Computed values

gaseous Y(C2H12B2N)3(thf) (C2H12B2N has SMILES [BH3-][N+]([BH3-])(C)C) (from the crystal with space group Pca21, 8 formula units per primitive cell) was studied in rev-vdW-DF2, where its total dipole moment equals 4.16 D, its Y-O bond length (avg.) equals 2.478 Å and its Y-B bond length (avg.) equals 2.774 Å. a Ge dangling bond back-bonded to three Ge atoms near the GeO$_2$/Ge(001) interface (1.5 Å into the Ge from interface 2, total charge 0, reaction: Ge• + HF → Ge-F + H) was studied in r2SCAN+rVV10 + transition-state theory with a kT/h prefactor (remark: one path at one site in one model; the released atom ends up bonded, not free; more than one step, with one saddle converged; not checked against measurements), where its log10(k$_{rev}$/s⁻¹) with zero-point energy correction at 125 °C equals 5.2 and its log10(k$_{rev}$/s⁻¹) with zero-point energy correction at 400 °C equals 8.6. Within rev-vdW-DF2, substitutional Mn at a lattice site 0.7 Å below the stepped Ir(211) surface is found to have a perpendicular height of manganese measured from the outermost atoms of the clean surface of -0.64 Å, a Mn offset from the lattice site of 0.08 Å, a d$_{min}$(Mn–Ir) of 2.59 Å, a Bader charge on Mn of 0.82 e, a change in the slab's magnetic moment of 3.4 μB and a largest atomic displacement in the host lattice of 0.06 Å. A missing O atom next to a H interstitial defect in α-quartz GeO$_2$ (charge +1, atom: Ge with 3 O at 1.74 to 1.95 Å and 1 Ge at 2.50 Å, 1.3 Å from the defect) was studied in HSE06 ΔSCF on r2SCAN geometries (remark: such values missed their lab check), where its E$_B$(Ge 2p) − E$_B$(Ge 2p, perfect crystal) equals 0.89 eV. Within r2SCAN + SOC + Boltzmann transport with a constant relaxation time, monoclinic Ca$_2$InPd$_2$ (space group C2/c) (r2SCAN structure, axes b < c < a) (remark: the same calculation in r2SCAN missed its lab check on Hall coefficients for a constant mean free path; the mean Hall coefficient's sign depends on the scattering that is assumed) is found to have a direction-averaged ordinary low-field Hall coefficient R$_H$ at 295 K (negative for electrons) of -3.61 ×10⁻¹⁰ m³/C. SrTiO$_3$ with the perovskite structure ((111) film at +3% biaxial strain, space group Cc, pseudocubic axes a ≤ b ≤ c, single domain at 0 K and fixed strain) was studied in r2SCAN+rVV10 with PBEsol's Born charges and ε∞ (remark: this method missed its lab check; the cell is polar, so this may be a frozen ferroelectric's response; omits the quantum motion that keeps real SrTiO3 non-polar), where its mean static relative permittivity equals 89.8, its out-of-plane static dielectric constant equals 62.6, its static dielectric constant ε$_0$ in the a direction equals 58.5, its static relative permittivity along the b axis equals 105 and its static permittivity ε$_c$ equals 106. the bcc Mo(110) / 4 atomic planes of hcp Ti(0001) / bcc W(110) junction (listed from the bottom up, matched at 15:14:15 surface cells, strained by up to 1.2%, close-packed rows parallel) was studied in r2SCAN + Landauer transport (remark: this method missed its lab check on sharp joins of pure metals; an idealized interface), where its specific resistance equals 3.47 fΩ m², its mean electron reflection probability for incidence from the lower Mo equals 80.7 %, its electron reflection coefficient R (mean), top W side incidence equals 72.9 % and its Landauer conductance divided by cross-sectional area equals 0.2215 ×10¹⁵ S/m². Within r2SCAN+rVV10, a lone molybdenum (Mo) atom on free-standing pristine monolayer 1H-MoS$_2$, lattice stretched 6% in both in-plane directions (where it lands) (remark: this method missed its lab check) is found to have a distance of the atom from the monolayer mid-plane of 2.81 Å. Within r2SCAN ΔSCF on r2SCAN+rVV10 geometries, a surface Al atom (bonded to 6 Ni and 2 Al, and to N of the adsorbate; 0.2 Å above the adsorbate-free surface's top heavy atom; one of 2 alike) beside reacted SiH(NMe2)3 (split into C6H18N3Si (on Al and Ni) and H (on Ni)) on clean NiAl(110) (coverage 1.08 per nm²) (remark: its lab check passed, but had no case like this; its calibration, in a metal, may not carry over; other products may be lower) is found to have an Al 2p3/2 core-level binding energy relative to E$_F$ (calibrated against one experimental peak) of 72.86 eV. Within r2SCAN+rVV10, one He atom in SiO$_2$ with an amorphous structure (at one cell's bottleneck, in a ring of 9 Si and 9 O atoms, centred 2.63 Å from the nearest atom of the undisturbed glass, closest contact He to O 2.66 Å, at the transition state) (remark: a learned potential made the glass) is found to have a Bader charge on He of -0.01 e, a largest single-atom displacement of the glass network of 0.04 Å and an energy cost of deforming the glass of 0.00 eV. An O atom (of a hydroxyl; neighbours Ga at 1.88 Å (which has 4 O), Zn at 2.04 Å (4 O); H at 0.981 Å; 0.98 Å from the defect) at interstitial H (charge +1; as a hydroxyl; nearest metals Ga at 2.3 Å, Zn at 2.4 Å, Ga at 2.7 Å, Zn at 2.9 Å and Ga at 3.6 Å) in amorphous InGaZnO_x (In/Ga/Zn molar ratio 1/1/2) was studied in r2SCAN meta-GGA (remark: not checked against measurements; a learned potential made the glass; without the cell's charged background, about 0.2 eV higher per unit of positive charge; with the core hole its sign may differ), where its ΔE$_B$(O 1s, initial state) with respect to the pristine-film O average equals 0.61 eV and its ΔE$_B$(O 1s, initial state) with respect to the same site in the defect-free cell equals 0.83 eV. gaseous GeH3(OiPr) (name: isopropoxygermane) was studied in CCSD(T)//ωB97X-D3(BJ) (remark: not checked against measurements; the ion is at best metastable), where its adiabatic electron affinity equals -0.70 eV and its vertical electron detachment energy of the anion equals 1.16 eV. Within r2SCAN meta-GGA, Zr-site Mg next to a H interstitial defect in monoclinic O$_2$Zr (charge -1) (remark: such values missed their lab check) is found to have an initial-state ΔBE(O 1s) vs. defect-free crystal (single atom at r = 3.0 Å from defect center) of -0.41 eV, an initial-state ΔBE(O 1s) vs. defect-free crystal (single atom at r = 3.2 Å from defect center) of -0.10 eV, an average change in oxygen 1s binding energy from its perfect-crystal value for 2 atoms 3.3 Å from the defect center (initial-state approximation) of -0.14 eV and an initial-state ΔBE(O 1s) vs. defect-free crystal (single atom at r = 3.6 Å from defect center) of -0.10 eV. Within CCSD(T)//ωB97X-D3(BJ), dissociative attachment (e + YO → Y + O⁻, gas phase) (remark: not checked against measurements; an atom's spin-orbit lowering may be too small) is found to have a thermodynamic energy threshold E$_{thr}$ at 0 K of 5.76 eV. Within optB88-vdW//rev-vdW-DF2, the reaction cyclo[C(CHC)CHCHCHCH]* → cyclo[C(CC)CHCHCHCH]* + H* on Mo(110) (remark: not checked against measurements) is found to have a ΔE$_r$ (each adsorbed species calculated separately) of -0.15 eV. Within LDA on r2SCAN+rVV10 geometries, a shorted parallel-plate capacitor made of (0001)-oriented WZ GaN and (111)-oriented, hafnium-terminated HfN electrodes (8 cation planes thick, rock-salt HfN strained to fit the film, single domain) (remark: not checked against measurements; an interface reacted; a band edge is near the Fermi level in r2SCAN+rVV10, so carriers may spill into the film) is found to have an out-of-plane electric field in the film (negative when opposite to the polarization) of -6.3 MV/cm. adsorbed CH$_3$C on the N/Ti-terminated (100) surface of TiN (1.07 nm² cell) was studied in optB88-vdW//rev-vdW-DF2 (remark: not checked against measurements), where its E$_f$ per adsorbate at 7.5 nm⁻² (average, referenced to CH$_4$(g) and H$_2$(g)) equals 3.05 eV, its E$_f$ per adsorbate at 8.4 nm⁻² (average, referenced to CH$_4$(g) and H$_2$(g)) equals 3.16 eV, its E$_f$ per adsorbate at 9.3 nm⁻² (average, referenced to CH$_4$(g) and H$_2$(g)) equals 3.29 eV and its E$_f$ per adsorbate at 11.2 nm⁻² (average, referenced to CH$_4$(g) and H$_2$(g)) equals 3.53 eV. Within PBEsol ΔSCF on r2SCAN geometries, a Hf atom (bonded to 4 O at 2.02 to 2.34 Å and 1 Ti at 2.87 Å; 2.6 Å into the monoclinic HfO2(001) from the electrode's outer plane) in a stack of monoclinic HfO2(001) between TiN(111) electrodes (remark: atoms' shifts narrowly missed their lab check; one small model of the interface; a final state screened by an electron from the metal, up to 1 eV under the poorly screened one; the oxide's binding energies are probably too high) is found to have a Fermi-referenced Hf 4f binding energy of the solid minus the vacuum-referenced value for HfF$_4$ gas of -9.51 eV. Within LAK, tetragonal Ni$_4$W (space group I4/m) (r2SCAN structure) is found to have an average Fermi velocity of 2.76 ×10⁵ m/s. Within r2SCAN+rVV10, a Hf atom (in C9H24HfN3; bonded to 3 N, and to Si of the surface) of the adsorbed product of the step Si-H* + Hf(NEtMe)4 → Si-Hf(NEtMe)3* + HNEtMe on 2×1-reconstructed Si(100) slab with both atoms of every dimer singly H-terminated (coverage 0.85 per nm²) (remark: the product may have lower forms) is found to have a r(Hf-N) of 2.00 Å, a bond length between adsorbate Hf and surface Si of 2.80 Å and a height above the topmost non-hydrogen atom of the adsorbate-free surface of 2.8 Å. Within r2SCAN meta-GGA, hexagonal NTa (space group P$\bar{6}$m2) (WC-type structure, in compression along [0001], other stresses relaxed) (remark: past the first instability in r2SCAN) is found to have a deformation energy (22% compressive strain) of 2086.9 meV/atom, a deformation energy (24% compressive strain) of 2593.1 meV/atom, a deformation energy (25% compressive strain) of 2868.8 meV/atom, a deformation energy (25.5% compressive strain) of 3010.5 meV/atom and a deformation energy (26% compressive strain) of 3148.4 meV/atom. a free-standing (001) slab of monoclinic (P21/c) Hf$_{0.5}$Zr$_{0.5}$O$_2$ with 6 cation layers (Hf and Zr in alternate planes, with 1 × (O replaced by 2 Cl) on each face per 27 Å² cell) was studied in r2SCAN+rVV10 (remark: not checked against measurements), where its mean cation–anion bond length in cation layer 1 (numbered from the higher-vacuum-level side) equals 2.150 Å, its mean cation–anion bond length in cation layer 2 (numbered from the higher-vacuum-level side) equals 2.150 Å, its mean cation–anion bond length in cation layer 3 (numbered from the higher-vacuum-level side) equals 2.135 Å, its mean cation–anion bond length in cation layer 4 (numbered from the higher-vacuum-level side) equals 2.134 Å, its mean cation–anion bond length in cation layer 5 (numbered from the higher-vacuum-level side) equals 2.153 Å and its mean cation–anion bond length in cation layer 6 (numbered from the higher-vacuum-level side) equals 2.159 Å. an isolated system of one neutral beryllium atom and one neutral germanium atom (lowest electronic state found, relative to the separate atoms) was studied in scalar-relativistic LDA (remark: not checked against measurements), where its interatomic potential energy U(r) at r = 0.8 Å equals 60.02 eV, its interatomic potential energy U(r) at r = 0.9 Å equals 38.77 eV, its interatomic potential energy U(r) at r = 1 Å equals 25.80 eV, its interatomic potential energy U(r) at r = 1.1 Å equals 17.43 eV, its interatomic potential energy U(r) at r = 1.2 Å equals 11.80 eV and its interatomic potential energy U(r) at r = 1.3 Å equals 7.541 eV. Within r2SCAN ΔSCF on r2SCAN+rVV10 geometries, an F atom (bonded to Si, and to In of the surface) of intact adsorbed SiF4 on amorphous InGaZnO$_4$ with 6.9 OH groups/nm² (coverage 0.86 per nm²) (remark: not checked against measurements; one small patch, and a learned potential made the glass; the surface is metastable, as it has a lower form; a bond of the surface opens) is found to have a F 1s binding energy shift relative to F bonded to Si in gas-phase SiF$_4$ of -4.18 eV, a F 1s CLS in the initial-state approximation, relative to F bonded to Si in isolated SiF$_4$ molecules of -1.73 eV and a screening term in ΔE$_B$(F 1s) relative to Si-bound F in SiF$_4$(g) of -2.45 eV.